DFT results

| compound | system | theory | remark | (+1/0) charge transition level above the a-ZrO₂ VBM [eV] |
|---|---|---|---|---|
| vacant O site near the boundary between non-crystalline ZrO₂ and non-crystalline Al₂O₃ | 3-coordinated site (all Al) in amorphous Al₂O₃, 3.1 Å away from interface 2 | HISS | one site in one model; a metastable level in HSE06; the same calculation in HSE06 missed its lab check | 4.33 |